Task: estimate the PBEsol result for Au on Ga's site in β-Ga2O3 [C2/m] (octahedral Ga site, charge +2).
Answer: on-site spring constant k_min of gold in the most compliant direction 39.5 eV/Å², on-site IFC of Au (intermediate axis) 48.1 eV/Å² and maximum principal value of the onsite force-constant tensor Φii of the gold atom 51.2 eV/Å²

Task: estimate the HSE06 result for Au on In's site in bixbyite In2O3 [Ia-3] (S6-symmetric In site, charge +2).
Answer: on-site spring constant k_min of gold in the most compliant direction 38.8 eV/Å², on-site IFC of Au (intermediate axis) 50.0 eV/Å² and maximum principal value of the onsite force-constant tensor Φii of the gold atom 50.0 eV/Å²